CrI2Cl [C2/m]
functional: r²SCAN+U+rVV10
Cr-site μ_spin magnitude (incl. SOC): 2.93 μ_B
total spin moment (SOC included): 3.01 μB per formula unit

SrVI4 [C2/m]
functional: r²SCAN+U+rVV10
V-site μ_spin magnitude (incl. SOC): 2.73 μ_B
total spin moment (SOC included): 3.00 μB per formula unit

KPu3Br8 [Pm-3m]
functional: r²SCAN+rVV10
Pu-site μ_spin magnitude (incl. SOC): 5.26 μ_B
total spin moment (SOC included): 16.61 μB per formula unit

TiTaO4 [Cmmm]
functional: r²SCAN+U
Ti-site μ_spin magnitude (incl. SOC): 0.69 μ_B

Y5Mn2Te2 [Cmcm]
functional: r²SCAN+rVV10
Mn-site μ_spin magnitude (incl. SOC): 3.51 μ_B

Bi2NiCoO6 [P2_1/c]
functional: DFT (r2SCAN)
Ni-site μ_spin magnitude (incl. SOC): 1.52 μ_B
total spin moment (SOC included): 1.29 μB per formula unit

Sr2NiReO6 [I4/m]
functional: DFT (r2SCAN)
Ni-site μ_spin magnitude (incl. SOC): 1.67 μ_B
Re-site μ_spin magnitude (incl. SOC): 0.42 μ_B
total spin moment (SOC included): 2.92 μB per formula unit

Cs2Pt(NO3)5 [P3_221]
functional: DFT (r2SCAN)
Pt-site μ_spin magnitude (incl. SOC): 0.49 μ_B
total spin moment (SOC included): 0.99 μB per formula unit

Ge2VI6 [C2/m]
functional: r²SCAN+U+rVV10
V-site μ_spin magnitude (incl. SOC): 2.70 μ_B
total spin moment (SOC included): 3.00 μB per formula unit

MnPdTe2 [R3m]
functional: r²SCAN+rVV10
Mn-site μ_spin magnitude (incl. SOC): 4.00 μ_B
total spin moment (SOC included): 3.78 μB per formula unit

PuVBr6 [C2/m]
functional: r²SCAN+U+rVV10
Pu-site μ_spin magnitude (incl. SOC): 4.09 μ_B
V-site μ_spin magnitude (incl. SOC): 2.37 μ_B
total spin moment (SOC included): 6.87 μB per formula unit

PtVTe5 [Cmcm]
functional: r²SCAN+rVV10
V-site μ_spin magnitude (incl. SOC): 1.02 μ_B